Q: What does r2SCAN+rVV10 give for C12H32O22Yb2 in P-1?
A: The site moments (Yb) is 0.95 μB.

Q: What does r2SCAN meta-GGA give for Cr2NiPt5 in Pbam?
A: The site moments (Cr) is 3.05 μB and the site moments (Ni) is -0.99 μB.

Task: estimate the r2SCAN meta-GGA result for Ni4RhPd4 in I4/mmm.
Answer: site moments (Ni) 1.00 μB, site moments (Rh) 1.06 μB and site moments (Pd) 0.33 μB

Task: estimate the r2SCAN+rVV10 result for Na2Ca3PaSe6 in C2/m.
Answer: site moments (Pa) 0.98 μB

Q: What does r2SCAN+rVV10 give for EuI3 in Cmcm?
A: The site moments (Eu) is 6.55 μB.

Q: What does r2SCAN+U give for Na5PuO6 in C2/m?
A: The site moments (Pu) is 1.27 μB.

Task: estimate the r2SCAN meta-GGA result for K2PaF6 in P42/mnm.
Answer: site moments (Pa) 0.79 μB

Task: estimate the r2SCAN+rVV10 result for Rb2La2PaS6 in C2/m.
Answer: site moments (Pa) 0.90 μB

Q: What does r2SCAN+rVV10 give for FeNb4V3Se20 in Pm?
A: The site moments (Fe) is 3.28 μB.

Task: estimate the r2SCAN meta-GGA result for Nb2MoCo in P4/mmm.
Answer: site moments (Mo) -0.07 μB and site moments (Co) 1.61 μB

Q: What does r2SCAN meta-GGA give for Mn2Co3IrAl2 in P-4m2?
A: The site moments (Mn) is 3.00 μB and the site moments (Al) is -0.09 μB.

Task: estimate the r2SCAN+rVV10 result for C14H18Cl4MoN2 in C2/m.
Answer: site moments (Mo) 1.18 μB

Task: estimate the r2SCAN meta-GGA result for LaCo4Ga in P-6m2.
Answer: site moments (La) -0.25 μB and site moments (Ga) -0.04 μB

Q: What does r2SCAN+rVV10 give for CeAgBr4 in P2/m?
A: The site moments (Ce) is 0.99 μB.

Q: What does r2SCAN meta-GGA give for Fe3Pd6Cu2 in C2/m?
A: The site moments (Cu) is 0.06 μB.

Task: estimate the r2SCAN meta-GGA result for VMnGaC in P-3m1.
Answer: site moments (Mn) 2.40 μB and site moments (Ga) -0.05 μB